Computed values

Pd5Sn3 [Pbam] by DFT-PBE -> volume 17.7 Å³/atom
La3ZrSb5 (lanthanum zirconium antimonide) [P6_3/mcm] by DFT-PBE -> density 7.16 g/cm³, energy above competing phases -28 meV/atom, cohesive energy 4.66 eV/atom, states at Fermi level 0.37 per eV per atom